Calculated properties

With HSE06 ΔSCF on r2SCAN geometries, we obtain for the Ge–Se complex (Ge_{Si}–Se_{Si}) in c-Si (charge 0, atom: Si with 3 Si at 2.33 to 2.34 Å and 1 Se at 2.49 Å, 2.5 Å from the defect) (remark: such values missed their lab check; one k-point can split like atoms by about 0.3 eV; the frozen core may make Si's shifts 10 to 20% too large) a ΔBE(Si 2p) vs. defect-free bulk of 0.21 eV.
With LAK on r2SCAN geometries, we obtain for an O atom (bonded to 4 In; 3.24 Å from the defect) at interstitial H (charge -1; as H on metal; nearest metals In at 1.8 Å, In at 2.0 Å, In at 2.4 Å, In at 3.2 Å and In at 3.6 Å) in a-InGaZnO (In:Ga:Zn = 4:1:1) (remark: such values missed their lab check; a learned potential made the glass; the structure isn't a minimum in HSE06; usually not the lowest form at this charge; includes a lasting rearrangement of the glass; the sign means little, as η is near 1) a ¹⁷O quadrupole coupling constant (C_Q) of 1.53 MHz.
With DFT (LDA), we obtain for ZrO₂ (Pca2₁) doped with Ce at 9.38% of the cation sublattice (zero external stress, random alloy modelled by one Zr₂₉Ce₃O₆₄ SQS) a mean strain-clamped static permittivity, electronic plus ionic of 27.0, a static relative permittivity εr along the long axis a at constant strain of 22.7, a static relative permittivity εr along the b axis at constant strain of 28.4 and a static dielectric constant along the polar c axis at fixed strain of 29.9.
Calculations on a polycrystalline hcp Ru interconnect line with a 0.5 nm nonconducting liner (2:1 depth:width trench, 295 K, diffuse surface scattering, grain length = wire width) with r2SCAN + a Boltzmann-Landauer line model (remark: not checked against measurements; some of the line model's inputs missed their lab checks; the functionals differ widely on the bulk resistivity; the grain boundaries' resistance may not be converged) yield a unit-length resistance of the line at a trench width of 8 nm of 2000 Ω/μm, a unit-length resistance of the line at a trench width of 10 nm of 1050 Ω/μm, a unit-length resistance of the line at a trench width of 15 nm of 341 Ω/μm, a unit-length resistance of the line at a trench width of 20 nm of 161 Ω/μm and a unit-length resistance of the line at a trench width of 50 nm of 17.6 Ω/μm.